Relaxed structures from a DFT study of PtF6 adsorbed on Si-terminated PtSi(011) (axes b < a < c) precovered with 17.7 Pt per nm²

They can include metastable forms and reference structures, such as a clean host or a free molecule. Learned potentials proposed many of the starting structures, and made any amorphous part.

A slab (F6Pt77Si48), relaxed in rev-vdW-DF2 with the first 48 atoms held:
131
Lattice="13.2958 0 0 -5.9615 11.8844 0 0 0 27.5" pbc="T T F"
Si 6.135 1.099 6
Si 12.101 1.52 6
Si 1.321 4.07 6
Si 7.286 4.491 6
Si -3.494 7.041 6
Si 2.472 7.462 6
Si 4.988 10.012 6
Si -2.342 10.433 6
Pt 3.877 0.831 6.859
Pt 8.06 2.352 6.859
Pt -0.938 3.802 6.859
Pt 3.245 5.323 6.859
Pt 7.544 6.773 6.859
Pt -1.569 8.294 6.859
Pt 2.729 9.744 6.859
Pt 6.912 11.265 6.859
Pt 10.164 0.376 7.21
Pt 1.167 1.826 7.21
Pt 5.35 3.347 7.21
Pt 9.648 4.797 7.21
Pt 0.535 6.318 7.21
Pt 4.834 7.768 7.21
Pt -4.279 9.289 7.21
Pt 0.019 10.739 7.21
Si 7.906 0.108 8.069
Si 10.422 2.658 8.069
Si 3.091 3.079 8.069
Si 5.607 5.629 8.069
Si -1.723 6.051 8.069
Si 0.793 8.601 8.069
Si 6.758 9.022 8.069
Si -4.021 11.572 8.069
Si 4.608 0.151 9.099
Si 7.124 2.701 9.099
Si -0.206 3.122 9.099
Si 2.31 5.672 9.099
Si 8.275 6.093 9.099
Si -2.505 8.643 9.099
Si 3.461 9.065 9.099
Si 5.977 11.615 9.099
Pt 0.567 0.984 9.958
Pt 4.866 2.433 9.958
Pt 9.049 3.955 9.958
Pt 0.051 5.405 9.958
Pt 4.234 6.926 9.958
Pt 8.533 8.376 9.958
Pt -0.58 9.897 9.958
Pt 3.719 11.347 9.958
Pt 11.147 1.956 10.233
Pt 2.165 3.422 10.225
Pt 5.828 9.372 10.216
Pt 6.94 0.46 10.26
Pt 6.35 4.944 10.31
Pt -2.69 6.406 10.26
Pt 1.515 7.897 10.255
Pt -3.271 10.888 10.307
Si 8.858 1.711 11.126
Si -1.951 4.262 11.073
Si -0.759 7.644 11.14
Si 1.722 10.208 11.103
Si 2.932 1.269 11.206
Si 4.116 4.621 11.194
Si 6.613 7.211 11.184
Si 7.785 10.569 11.16
Si 0.777 4.656 12.202
Si 4.466 10.599 12.206
Si -0.44 1.228 12.297
Si 5.493 1.666 12.277
Si 8.003 4.256 12.293
Si 3.207 7.187 12.292
Si 9.173 7.607 12.275
Si -1.612 10.224 12.296
Pt 5.207 8.374 12.748
Pt 1.536 2.453 12.781
Pt 10.445 1.062 12.854
Pt 0.807 6.991 12.931
Pt 10.035 5.427 12.993
Pt 0.412 11.373 13.003
Pt -1.198 3.478 13.134
Pt 5.663 3.95 13.149
Pt -3.935 9.868 13.124
Pt 3.029 5.014 13.222
Pt 2.503 9.446 13.17
Pt 6.755 10.936 13.211
Pt 7.81 1.997 13.273
Pt -1.815 7.958 13.269
Pt 3.592 0.497 13.402
Pt 7.295 6.437 13.372
Si 9.795 3.245 14.217
Si -1.008 5.766 14.245
Si 0.178 9.213 14.216
Si 2.727 11.75 14.357
Si 4.4 2.448 14.698
Pt 3.745 7.398 14.838
Si 8.128 8.375 14.753
Pt 0.055 1.501 14.886
Si 5.477 5.691 14.945
Si -4.287 11.545 14.912
Pt 5.964 9.196 15.22
Pt 2.231 3.279 15.311
Pt 5.194 11.8 15.272
Pt 1.56 5.868 15.424
Pt 6.456 1.831 15.788
Pt -0.297 4.089 15.828
Pt 3.401 10 15.872
Pt 10.503 5.117 15.958
Pt -3.195 7.761 15.993
Pt 0.903 11.076 15.974
Pt 11.004 2.403 16.054
Pt 8.059 6.045 16.14
Pt 1.372 8.369 16.054
Pt 4.435 0.116 16.155
Pt 8.558 3.397 16.234
Pt -1.072 9.365 16.224
Pt -0.745 6.744 16.355
Pt 8.925 0.773 16.514
Pt 3.732 5.197 16.603
Pt 7.37 11.181 16.616
Pt 6.188 4.305 16.726
Pt -3.429 10.292 16.726
Pt 2.04 1.076 16.85
Pt 5.692 7.012 16.922
Pt 4.174 2.625 17.073
Pt 7.865 8.572 17.177
F 4.456 8.698 17.854
F 5.803 11.308 18.258
F 6.985 8.906 19.146
Pt 5.189 9.785 19.403
F 3.478 10.632 19.527
F 4.629 8.322 20.494
F 5.871 10.777 20.872

A slab (F6Pt77Si48), relaxed in rev-vdW-DF2 with the first 48 atoms held:
131
Lattice="13.2958 0 0 -5.9615 11.8844 0 0 0 27.5" pbc="T T F"
Si 6.135 1.099 6
Si 12.101 1.52 6
Si 1.321 4.07 6
Si 7.286 4.491 6
Si -3.494 7.041 6
Si 2.472 7.462 6
Si 4.988 10.012 6
Si -2.342 10.433 6
Pt 3.877 0.831 6.859
Pt 8.06 2.352 6.859
Pt -0.938 3.802 6.859
Pt 3.245 5.323 6.859
Pt 7.544 6.773 6.859
Pt -1.569 8.294 6.859
Pt 2.729 9.744 6.859
Pt 6.912 11.265 6.859
Pt 10.164 0.376 7.21
Pt 1.167 1.826 7.21
Pt 5.35 3.347 7.21
Pt 9.648 4.797 7.21
Pt 0.535 6.318 7.21
Pt 4.834 7.768 7.21
Pt -4.279 9.289 7.21
Pt 0.019 10.739 7.21
Si 7.906 0.108 8.069
Si 10.422 2.658 8.069
Si 3.091 3.079 8.069
Si 5.607 5.629 8.069
Si -1.723 6.051 8.069
Si 0.793 8.601 8.069
Si 6.758 9.022 8.069
Si -4.021 11.572 8.069
Si 4.608 0.151 9.099
Si 7.124 2.701 9.099
Si -0.206 3.122 9.099
Si 2.31 5.672 9.099
Si 8.275 6.093 9.099
Si -2.505 8.643 9.099
Si 3.461 9.065 9.099
Si 5.977 11.615 9.099
Pt 0.567 0.984 9.958
Pt 4.866 2.433 9.958
Pt 9.049 3.955 9.958
Pt 0.051 5.405 9.958
Pt 4.234 6.926 9.958
Pt 8.533 8.376 9.958
Pt -0.58 9.897 9.958
Pt 3.719 11.347 9.958
Pt 2.161 3.43 10.216
Pt 1.519 7.898 10.234
Pt 5.832 9.365 10.225
Pt 6.939 0.464 10.26
Pt 11.144 1.955 10.254
Pt 6.357 4.946 10.308
Pt -2.689 6.402 10.26
Pt -3.279 10.886 10.31
Si 8.87 1.701 11.139
Si -1.946 4.266 11.103
Si -0.77 7.653 11.126
Si 1.716 10.204 11.073
Si 2.946 1.268 11.184
Si 4.118 4.627 11.161
Si 6.599 7.211 11.205
Si 7.783 10.563 11.194
Si 0.797 4.655 12.206
Si 4.444 10.597 12.202
Si -0.46 1.244 12.291
Si 5.506 1.665 12.275
Si 8.015 4.282 12.296
Si 3.228 7.171 12.297
Si 9.16 7.609 12.277
Si -1.626 10.198 12.293
Pt 1.539 2.432 12.748
Pt 5.204 8.395 12.781
Pt 10.435 1.046 12.93
Pt 0.816 7.003 12.856
Pt 10.041 5.431 13.003
Pt 0.407 11.37 12.994
Pt 5.693 3.926 13.126
Pt 2.469 9.42 13.133
Pt -3.966 9.892 13.149
Pt -1.166 3.502 13.168
Pt 3.086 4.996 13.211
Pt 6.696 10.957 13.223
Pt 7.813 2.016 13.268
Pt -1.819 7.94 13.272
Pt 3.628 0.495 13.372
Pt 7.259 6.44 13.401
Si 9.806 3.271 14.216
Si 0.167 9.187 14.216
Si 2.659 11.708 14.245
Si -0.943 5.807 14.356
Si 8.065 8.39 14.698
Pt 0.077 1.457 14.839
Si 4.46 2.433 14.753
Si 5.344 5.606 14.912
Pt 3.722 7.443 14.886
Si -4.154 11.634 14.943
Pt 2.296 3.254 15.22
Pt 1.526 5.858 15.276
Pt 5.898 9.222 15.313
Pt 5.227 11.811 15.424
Pt -3.174 7.773 15.787
Pt 3.37 10.032 15.827
Pt -0.267 4.06 15.872
Pt 6.433 1.819 15.995
Pt 10.531 5.134 15.976
Pt 0.874 11.06 15.959
Pt 4.391 0.103 16.139
Pt 11 2.428 16.053
Pt 1.374 8.346 16.055
Pt 8.556 3.423 16.224
Pt 8.101 6.059 16.155
Pt -1.072 9.339 16.232
Pt 8.883 0.802 16.355
Pt -0.705 6.716 16.513
Pt 3.703 5.238 16.614
Pt 7.398 11.14 16.604
Pt 6.199 4.35 16.727
Pt -3.442 10.248 16.723
Pt 2.024 1.069 16.922
Pt 5.706 7.018 16.851
Pt 7.84 8.567 17.073
Pt 4.197 2.63 17.177
F 0.787 2.749 17.854
F 2.138 5.355 18.26
F 3.318 2.954 19.146
Pt 1.522 3.833 19.406
F -0.189 4.68 19.533
F 0.961 2.37 20.496
F 2.205 4.823 20.875

A slab (F6Pt77Si48), relaxed in rev-vdW-DF2 with the first 48 atoms held:
131
Lattice="13.2958 0 0 -5.9615 11.8844 0 0 0 27.5" pbc="T T F"
Si 6.135 1.099 6
Si 12.101 1.52 6
Si 1.321 4.07 6
Si 7.286 4.491 6
Si -3.494 7.041 6
Si 2.472 7.462 6
Si 4.988 10.012 6
Si -2.342 10.433 6
Pt 3.877 0.831 6.859
Pt 8.06 2.352 6.859
Pt -0.938 3.802 6.859
Pt 3.245 5.323 6.859
Pt 7.544 6.773 6.859
Pt -1.569 8.294 6.859
Pt 2.729 9.744 6.859
Pt 6.912 11.265 6.859
Pt 10.164 0.376 7.21
Pt 1.167 1.826 7.21
Pt 5.35 3.347 7.21
Pt 9.648 4.797 7.21
Pt 0.535 6.318 7.21
Pt 4.834 7.768 7.21
Pt -4.279 9.289 7.21
Pt 0.019 10.739 7.21
Si 7.906 0.108 8.069
Si 10.422 2.658 8.069
Si 3.091 3.079 8.069
Si 5.607 5.629 8.069
Si -1.723 6.051 8.069
Si 0.793 8.601 8.069
Si 6.758 9.022 8.069
Si -4.021 11.572 8.069
Si 4.608 0.151 9.099
Si 7.124 2.701 9.099
Si -0.206 3.122 9.099
Si 2.31 5.672 9.099
Si 8.275 6.093 9.099
Si -2.505 8.643 9.099
Si 3.461 9.065 9.099
Si 5.977 11.615 9.099
Pt 0.567 0.984 9.958
Pt 4.866 2.433 9.958
Pt 9.049 3.955 9.958
Pt 0.051 5.405 9.958
Pt 4.234 6.926 9.958
Pt 8.533 8.376 9.958
Pt -0.58 9.897 9.958
Pt 3.719 11.347 9.958
Pt 11.148 1.956 10.24
Pt 2.16 3.433 10.222
Pt 1.52 7.899 10.24
Pt 5.83 9.37 10.226
Pt 6.941 0.459 10.262
Pt 6.35 4.944 10.304
Pt -2.687 6.395 10.259
Pt -3.282 10.884 10.301
Si 8.871 1.706 11.131
Si -1.945 4.259 11.118
Si -0.768 7.65 11.121
Si 1.722 10.205 11.085
Si 2.931 1.273 11.164
Si 4.118 4.624 11.189
Si 6.597 7.211 11.19
Si 7.788 10.557 11.198
Si 0.806 4.665 12.206
Si 4.453 10.601 12.207
Si -0.436 1.23 12.297
Si 5.516 1.667 12.255
Si 8.034 4.257 12.303
Si 3.215 7.165 12.307
Si 9.169 7.615 12.274
Si -1.617 10.199 12.283
Pt 1.547 2.445 12.765
Pt 5.193 8.385 12.775
Pt 10.466 1.065 12.884
Pt 0.813 7.014 12.873
Pt 10.046 5.42 13.008
Pt 0.406 11.371 12.993
Pt 5.693 3.934 13.131
Pt -1.135 3.503 13.197
Pt 3.067 4.98 13.248
Pt 2.487 9.449 13.153
Pt -3.961 9.902 13.151
Pt 6.705 10.932 13.236
Pt 3.615 0.498 13.333
Pt 7.826 1.999 13.269
Pt -1.829 7.948 13.258
Pt 7.274 6.441 13.374
Si 0.173 9.195 14.215
Si 9.844 3.225 14.266
Si -0.991 5.815 14.311
Si 2.677 11.741 14.322
Si 4.364 2.454 14.668
Si 8.018 8.43 14.672
Pt 0.031 1.423 14.832
Si 5.407 5.648 14.907
Pt 3.692 7.402 14.869
Si -4.116 11.691 14.984
Pt 2.2 3.209 15.301
Pt 1.49 5.847 15.317
Pt 5.838 9.201 15.317
Pt 5.13 11.793 15.336
Pt 6.393 1.807 15.767
Pt -0.343 4.046 15.823
Pt -3.242 7.745 15.768
Pt 3.321 9.986 15.88
Pt 0.821 11.047 15.944
Pt 10.451 5.115 15.964
Pt 4.334 0.089 16.087
Pt 10.944 2.39 16.149
Pt 8.026 6.026 16.136
Pt 1.325 8.327 16.076
Pt 8.498 3.381 16.227
Pt -1.118 9.313 16.208
Pt 8.833 0.757 16.474
Pt -0.777 6.708 16.458
Pt 7.352 11.124 16.524
Pt 3.665 5.182 16.572
Pt 6.138 4.291 16.713
Pt -3.483 10.196 16.718
Pt 5.642 6.985 16.865
Pt 2.016 0.99 17.053
Pt 4.132 2.61 17.062
Pt 7.782 8.546 17.056
F 0.49 3.873 17.876
F 12.023 1.588 17.975
F 1.285 1.551 19.052
Pt -0.312 2.731 19.305
F -1.842 3.877 19.39
F 0.647 3.792 20.565
F 12.29 1.603 20.672

A slab (F6Pt77Si48), relaxed in rev-vdW-DF2 with the first 48 atoms held:
131
Lattice="13.2958 0 0 -5.9615 11.8844 0 0 0 27.5" pbc="T T F"
Si 6.135 1.099 6
Si 12.101 1.52 6
Si 1.321 4.07 6
Si 7.286 4.491 6
Si -3.494 7.041 6
Si 2.472 7.462 6
Si 4.988 10.012 6
Si -2.342 10.433 6
Pt 3.877 0.831 6.859
Pt 8.06 2.352 6.859
Pt -0.938 3.802 6.859
Pt 3.245 5.323 6.859
Pt 7.544 6.773 6.859
Pt -1.569 8.294 6.859
Pt 2.729 9.744 6.859
Pt 6.912 11.265 6.859
Pt 10.164 0.376 7.21
Pt 1.167 1.826 7.21
Pt 5.35 3.347 7.21
Pt 9.648 4.797 7.21
Pt 0.535 6.318 7.21
Pt 4.834 7.768 7.21
Pt -4.279 9.289 7.21
Pt 0.019 10.739 7.21
Si 7.906 0.108 8.069
Si 10.422 2.658 8.069
Si 3.091 3.079 8.069
Si 5.607 5.629 8.069
Si -1.723 6.051 8.069
Si 0.793 8.601 8.069
Si 6.758 9.022 8.069
Si -4.021 11.572 8.069
Si 4.608 0.151 9.099
Si 7.124 2.701 9.099
Si -0.206 3.122 9.099
Si 2.31 5.672 9.099
Si 8.275 6.093 9.099
Si -2.505 8.643 9.099
Si 3.461 9.065 9.099
Si 5.977 11.615 9.099
Pt 0.567 0.984 9.958
Pt 4.866 2.433 9.958
Pt 9.049 3.955 9.958
Pt 0.051 5.405 9.958
Pt 4.234 6.926 9.958
Pt 8.533 8.376 9.958
Pt -0.58 9.897 9.958
Pt 3.719 11.347 9.958
Pt 11.148 1.957 10.238
Pt 2.16 3.433 10.221
Pt 1.52 7.899 10.239
Pt 5.83 9.37 10.226
Pt 6.941 0.459 10.262
Pt 6.35 4.943 10.305
Pt -2.688 6.395 10.26
Pt -3.281 10.883 10.301
Si 8.869 1.708 11.13
Si -1.944 4.258 11.118
Si -0.769 7.65 11.122
Si 1.723 10.204 11.085
Si 2.931 1.272 11.164
Si 4.118 4.624 11.188
Si 6.597 7.211 11.19
Si 7.788 10.556 11.197
Si 0.807 4.665 12.207
Si 4.454 10.601 12.209
Si -0.439 1.223 12.3
Si 5.514 1.664 12.256
Si 8.032 4.254 12.303
Si 3.213 7.161 12.308
Si 9.168 7.613 12.275
Si -1.617 10.196 12.283
Pt 1.543 2.441 12.762
Pt 5.191 8.383 12.773
Pt 10.466 1.068 12.877
Pt 0.814 7.017 12.869
Pt 10.043 5.417 13.006
Pt 0.404 11.368 12.992
Pt 5.694 3.931 13.13
Pt -1.136 3.504 13.198
Pt 3.067 4.973 13.247
Pt 2.487 9.451 13.154
Pt -3.958 9.9 13.151
Pt 6.708 10.922 13.238
Pt 3.612 0.495 13.333
Pt 7.824 1.995 13.27
Pt -1.83 7.944 13.261
Pt 7.272 6.439 13.374
Si 0.172 9.191 14.216
Si 9.845 3.218 14.266
Si -0.989 5.811 14.311
Si 2.678 11.74 14.325
Si 4.363 2.45 14.669
Si 8.017 8.428 14.672
Pt 0.027 1.415 14.83
Si 5.406 5.643 14.907
Pt 3.687 7.393 14.866
Si -4.118 11.685 14.987
Pt 2.196 3.198 15.297
Pt 1.482 5.838 15.308
Pt 5.832 9.191 15.318
Pt 5.121 11.784 15.323
Pt 6.389 1.797 15.765
Pt -0.347 4.034 15.827
Pt -3.247 7.735 15.772
Pt 3.315 9.975 15.882
Pt 0.817 11.038 15.944
Pt 10.446 5.106 15.959
Pt 4.329 0.079 16.086
Pt 8.021 6.016 16.137
Pt 1.32 8.316 16.078
Pt 10.939 2.38 16.152
Pt 8.494 3.371 16.225
Pt -1.123 9.303 16.209
Pt 8.829 0.747 16.482
Pt -0.782 6.697 16.461
Pt 7.344 11.117 16.521
Pt 3.658 5.172 16.567
Pt 6.132 4.281 16.71
Pt -3.49 10.187 16.72
Pt 5.636 6.975 16.866
Pt 2.007 0.982 17.055
Pt 4.125 2.6 17.063
Pt 7.776 8.537 17.055
F 0.49 3.867 17.878
F 12.023 1.58 17.975
F 1.281 1.546 19.06
Pt -0.317 2.727 19.307
F -1.847 3.875 19.383
F 0.636 3.792 20.567
F 12.278 1.602 20.673

A slab (F6Pt77Si48), relaxed in rev-vdW-DF2 with the first 48 atoms held:
131
Lattice="13.2958 0 0 -5.9615 11.8844 0 0 0 27.5" pbc="T T F"
Si 6.135 1.099 6
Si 12.101 1.52 6
Si 1.321 4.07 6
Si 7.286 4.491 6
Si -3.494 7.041 6
Si 2.472 7.462 6
Si 4.988 10.012 6
Si -2.342 10.433 6
Pt 3.877 0.831 6.859
Pt 8.06 2.352 6.859
Pt -0.938 3.802 6.859
Pt 3.245 5.323 6.859
Pt 7.544 6.773 6.859
Pt -1.569 8.294 6.859
Pt 2.729 9.744 6.859
Pt 6.912 11.265 6.859
Pt 10.164 0.376 7.21
Pt 1.167 1.826 7.21
Pt 5.35 3.347 7.21
Pt 9.648 4.797 7.21
Pt 0.535 6.318 7.21
Pt 4.834 7.768 7.21
Pt -4.279 9.289 7.21
Pt 0.019 10.739 7.21
Si 7.906 0.108 8.069
Si 10.422 2.658 8.069
Si 3.091 3.079 8.069
Si 5.607 5.629 8.069
Si -1.723 6.051 8.069
Si 0.793 8.601 8.069
Si 6.758 9.022 8.069
Si -4.021 11.572 8.069
Si 4.608 0.151 9.099
Si 7.124 2.701 9.099
Si -0.206 3.122 9.099
Si 2.31 5.672 9.099
Si 8.275 6.093 9.099
Si -2.505 8.643 9.099
Si 3.461 9.065 9.099
Si 5.977 11.615 9.099
Pt 0.567 0.984 9.958
Pt 4.866 2.433 9.958
Pt 9.049 3.955 9.958
Pt 0.051 5.405 9.958
Pt 4.234 6.926 9.958
Pt 8.533 8.376 9.958
Pt -0.58 9.897 9.958
Pt 3.719 11.347 9.958
Pt 11.157 1.958 10.236
Pt 2.161 3.432 10.236
Pt 1.523 7.903 10.239
Pt 5.828 9.379 10.225
Pt 6.943 0.451 10.256
Pt 6.346 4.942 10.291
Pt -2.686 6.398 10.262
Pt -3.287 10.886 10.307
Si 8.891 1.685 11.117
Si -1.941 4.262 11.094
Si -0.76 7.649 11.127
Si 1.735 10.201 11.102
Si 2.905 1.28 11.188
Si 4.116 4.618 11.196
Si 6.588 7.217 11.173
Si 7.773 10.573 11.199
Si 5.5 1.639 12.242
Si 0.802 4.681 12.228
Si 4.453 10.629 12.228
Si -0.407 1.252 12.319
Si 8.039 4.233 12.276
Si 3.218 7.17 12.318
Si 9.172 7.594 12.254
Si -1.624 10.188 12.281
Pt 1.56 2.486 12.823
Pt 5.194 8.401 12.766
Pt 10.496 1.097 12.898
Pt 0.838 7.036 12.879
Pt 10.027 5.419 13.007
Pt 0.386 11.352 12.959
Pt 5.702 3.905 13.085
Pt -3.96 9.868 13.126
Pt 7.831 1.962 13.235
Pt -1.172 3.523 13.166
Pt 2.503 9.482 13.188
Pt 3.591 0.491 13.35
Pt 3.099 4.969 13.283
Pt 7.263 6.419 13.337
Pt -1.822 7.932 13.264
Pt 6.716 10.951 13.253
Si 0.176 9.191 14.217
Si 9.802 3.239 14.251
Si -0.967 5.807 14.323
Si 2.755 11.795 14.405
Si 4.337 2.449 14.677
Si 8.029 8.37 14.659
Si 5.364 5.642 14.834
Pt 0.031 1.456 14.873
Pt 3.696 7.41 14.86
Si -4.201 11.602 14.9
Pt 1.491 5.837 15.327
Pt 5.862 9.206 15.298
Pt 5.111 11.803 15.387
Pt 2.226 3.254 15.464
Pt 6.421 1.816 15.596
Pt -3.199 7.75 15.776
Pt 0.865 11.051 15.842
Pt -0.308 4.024 15.853
Pt 3.35 9.947 15.925
Pt 10.508 5.104 15.967
Pt 4.39 0.084 16.067
Pt 10.994 2.393 16.137
Pt 8.069 6.041 16.059
Pt 1.34 8.317 16.086
Pt 8.546 3.364 16.205
Pt -1.088 9.321 16.224
Pt -0.745 6.703 16.482
Pt 7.363 11.125 16.542
Pt 8.894 0.721 16.643
Pt 6.154 4.32 16.563
Pt 3.684 5.242 16.622
Pt -3.45 10.234 16.701
Pt 5.678 6.997 16.819
Pt 2.002 1.02 16.886
Pt 7.818 8.554 17.033
Pt 4.143 2.621 17.125
F 7.467 3.55 18.44
F 7.699 0.696 18.484
F 5.07 1.905 18.885
Pt 6.924 2.095 19.704
F 8.653 2.241 20.481
F 6.178 3.42 20.849
F 6.423 0.701 20.899
